DFT results

Ta4NbW (space group P4/mmm), (110) surface, 9.2 Å film by TM => work function 4.81 eV
InLa2MgN (space group P4/mmm), neutral In interstitial, 30-atom cell, chemical potentials of the pure elements by r2SCAN => defect formation energy 2.30 eV
ordered Ge0.1875Si0.8125 (space group C2), neutral Si vacancy defect (site 4 of 7), 48-site supercell, μ_Ge at the Ge-rich limit by SevenNet-0 (machine-learned potential) => defect formation energy 2.25 eV
FeBaO6I (space group P312) by PET-OMat-S+D3(BJ) (machine-learned potential) (remark: not the ground state) => volume 15.4 Å³/atom
Cu3PdPt2 (space group P4/mmm) by HSE06 => density of states within about 0.4 eV of the Fermi level 0.468 states/eV per atom
MgV2Cl6 (space group C2/m) by LDA (remark: not the ground state) => largest spin moment on one atom 3.091 μB
Hg3Cd3S5Se (space group P1), Ga replacing Hg (site 1 of 3), site fraction 1/9 by r2SCAN => substitution energy -0.82 eV
stannite Cu2ZnGeSe4 (space group I-42m), Ru substituting for Cu, 1 in 8 by r2SCAN => net spin moment of the cell 2.928 μB, largest spin moment on one atom 1.866 μB
AuMg7 (space group Fm-3m), neutral Au antisite on the Mg site (next to 2 Au and 10 Mg), 64-site supercell, μ_Au at the Au-rich limit by MACE-MPA-0 (machine-learned potential) => defect formation energy -1.27 eV
UNI (space group P4/nmm), free-standing 2D crystal, N = 2 layers by LDA+U => electron affinity 4.03 eV
InZnAu14 (space group P4/mmm), neutral B in an interstitial position, simulation box of 32 atoms by r²SCAN+SOC => density of states within about 0.4 eV of the Fermi level 0.294 states/eV per atom
Ca2Pd3Sb4 (space group I4/mmm), neutral Pd vacancy (site 2 of 3), 36-atom cell by r2SCAN => density of states within about 0.4 eV of the Fermi level 0.382 states/eV per atom
Hf3PtCu2Zn3 (space group P31m), neutral C interstitial, 27-atom cell, from the pure elements by r²SCAN-L (remark: doubtful: it includes the strain energy of another functional's geometry) => defect formation energy 0.06 eV
Al5As4Sb (space group Imm2) by PBEsol => bulk modulus 68 GPa
Co2TiSc (space group Fm-3m), (110) surface, 6.4 Å thick film by r2SCAN (remark: doubtful) => net moment 0.11 μB/atom
Ga5NiIr6, slab model of the (001) surface, t_film ≈ 13 Å, surface ∥ parent {110}_cubic, outermost Ga → In by r2SCAN (remark: doubtful) => work function 4.68 eV